GGA-PBEsol predicts that the (11-20) surface of HfSiC2 (space group R3m) (8.2 Å film) has a calculated smallest direct gap of 0.829 eV.